Ba6AuSn2 (P21/c) was studied in DFT (r2SCAN), where its Sn 5p electron count per atom (filled states) equals 4.3 and its normalized first moment of the occupied Sn 5p projected density of states about EF equals -1.08 eV.

Within r2SCAN+rVV10, Au2SeS (Cm) is found to have an Au 5d electron count per atom (filled states) of 9.4, an occupied Au 5d band center relative to the valence band maximum of -3.75 eV, a Se 4p electron count per atom (filled states) of 4.4, an occupied Se 4p band center relative to the valence band maximum of -3.36 eV, a S 3p electron count per atom (filled states) of 4.6 and an occupied S 3p band center relative to the valence band maximum of -3.51 eV.

Within DFT (r2SCAN), Pt3IrSr2Sb4 (P-4m2) is found to have a Sb 5p electron count per atom (filled states) of 3.6 and a normalized first moment of the occupied Sb 5p projected density of states about EF of -4.07 eV.

Tb3Tl5 (Cmcm) was studied in DFT (r2SCAN), where its Tb 5d electron count per atom (filled states) equals 2.1, its normalized first moment of the occupied Tb 5d projected density of states about EF equals -2.05 eV, its Tl 6s electron count per atom (filled states) equals 1.3, its normalized first moment of the occupied Tl 6s projected density of states about EF equals -6.70 eV, its Tl 6p electron count per atom (filled states) equals 2.0 and its normalized first moment of the occupied Tl 6p projected density of states about EF equals -2.50 eV.

Within r2SCAN+U, Cr2CoLi2O6 (C2/m) is found to have a Co 3d electron count per atom (filled states) of 7.2, a normalized first moment of the occupied Co 3d projected density of states about EF of -2.49 eV, a Cr 3d electron count per atom (filled states) of 4.0, a normalized first moment of the occupied Cr 3d projected density of states about EF of -2.87 eV, an O 2p electron count per atom (filled states) of 5.0 and a normalized first moment of the occupied O 2p projected density of states about EF of -3.72 eV.

C12H14N4S2 (P-1) was studied in r2SCAN+rVV10, where its C 2p electron count per atom (filled states) equals 2.8, its occupied C 2p band center relative to the valence band maximum equals -5.34 eV, its H 1s electron count per atom (filled states) equals 0.7, its occupied H 1s band center relative to the valence band maximum equals -5.78 eV, its N 2p electron count per atom (filled states) equals 3.6 and its occupied N 2p band center relative to the valence band maximum equals -4.01 eV.

Al6Tc (Cmcm) was studied in DFT (r2SCAN), where its Tc 4d electron count per atom (filled states) equals 6.6, its normalized first moment of the occupied Tc 4d projected density of states about EF equals -2.47 eV, its Al 3p electron count per atom (filled states) equals 2.1 and its normalized first moment of the occupied Al 3p projected density of states about EF equals -4.08 eV.

TiNaF5 (C2/c) was studied in DFT (r2SCAN), where its Ti 3d electron count per atom (filled states) equals 1.7, its occupied Ti 3d band center relative to the valence band maximum equals -2.80 eV, its F 2p electron count per atom (filled states) equals 5.6 and its occupied F 2p band center relative to the valence band maximum equals -1.63 eV.

Within r2SCAN+rVV10, Ag2TlTeBr8 (P2/m) is found to have a Tl 6s electron count per atom (filled states) of 1.7, a normalized first moment of the occupied Tl 6s projected density of states about EF of -4.65 eV, a Tl 6p electron count per atom (filled states) of 1.1, an Ag 4d electron count per atom (filled states) of 9.9, a normalized first moment of the occupied Ag 4d projected density of states about EF of -2.97 eV and a Te 5s electron count per atom (filled states) of 2.0.

MnInO3 (P21/m) was studied in r2SCAN+U, where its Mn 3d electron count per atom (filled states) equals 4.9, its occupied Mn 3d band center relative to the valence band maximum equals -3.14 eV, its In 5s electron count per atom (filled states) equals 0.6, its occupied In 5s band center relative to the valence band maximum equals -5.20 eV, its In 5p electron count per atom (filled states) equals 0.7 and its occupied In 5p band center relative to the valence band maximum equals -3.58 eV.

Within DFT (r2SCAN), GaInNb6 (R-3) is found to have a Nb 4d electron count per atom (filled states) of 4.3, a normalized first moment of the occupied Nb 4d projected density of states about EF of -1.82 eV, an In 5s electron count per atom (filled states) of 1.0, a normalized first moment of the occupied In 5s projected density of states about EF of -6.61 eV, an In 5p electron count per atom (filled states) of 2.3 and a normalized first moment of the occupied In 5p projected density of states about EF of -2.67 eV.

Within DFT (r2SCAN), AlAuCu (Ama2) is found to have a Cu 3d electron count per atom (filled states) of 9.8, a normalized first moment of the occupied Cu 3d projected density of states about EF of -3.26 eV, an Au 5d electron count per atom (filled states) of 9.6, a normalized first moment of the occupied Au 5d projected density of states about EF of -5.66 eV, an Al 3p electron count per atom (filled states) of 2.6 and a normalized first moment of the occupied Al 3p projected density of states about EF of -4.47 eV.

Within DFT (r2SCAN), Pt2Hf2Mg (P4/mbm) is found to have a Hf 5d electron count per atom (filled states) of 3.1, a normalized first moment of the occupied Hf 5d projected density of states about EF of -2.76 eV, a Pt 5d electron count per atom (filled states) of 8.9 and a normalized first moment of the occupied Pt 5d projected density of states about EF of -4.09 eV.

Within DFT (r2SCAN), Pd5InSn (P4/mmm) is found to have a Pd 4d electron count per atom (filled states) of 9.4, a normalized first moment of the occupied Pd 4d projected density of states about EF of -2.55 eV, an In 5s electron count per atom (filled states) of 1.1, a normalized first moment of the occupied In 5s projected density of states about EF of -5.88 eV, an In 5p electron count per atom (filled states) of 1.9 and a normalized first moment of the occupied In 5p projected density of states about EF of -3.52 eV.

Within DFT (r2SCAN), Au7Y3Ge4 (C2/m) is found to have a Ge 4p electron count per atom (filled states) of 3.2 and a normalized first moment of the occupied Ge 4p projected density of states about EF of -3.56 eV.

RbC6O2Br4 (P212121) was studied in DFT (r2SCAN), where its Br 4p electron count per atom (filled states) equals 5.0 and its occupied Br 4p band center relative to the valence band maximum equals -3.57 eV.